DFT results

crystal & space group & system & functional & remark & result \\
\hline
CdSiN$_2$ & No. 160 & ε$_{biax}$ = +1% in the (0001) plane, all other strains zero & DFT (PBEsol) & without LO-TO splitting & highest zone-center phonon frequency 1046 cm-1 \\
NaGa4 & I4/mmm & -3.6% biaxial strain in the (001) plane, other dimensions held & DFT (PBEsol) & doubtful & longest distance from Na to its first shell of neighbours 3.465 Å \\
Sn$_6$Si$_5$C & No. 156 & - & DFT (LDA) & - & density of states within about 0.4 eV of the Fermi level 0.264 states/eV per atom \\
PdCo & No. 164 & - & DFT (PBE) & not the ground state & volume 13.4 Å³/atom \\